Simulation summary

crystal & method & remark & thermochemical threshold at 0 K [eV] \\
\hline
gas-phase dissociative electron attachment e⁻ + BCl2(NMe2) → BCl(NMe2) + Cl⁻ & PBE0-D3(BJ)//ωB97X-D3(BJ) & not checked against measurements & 1.55 \\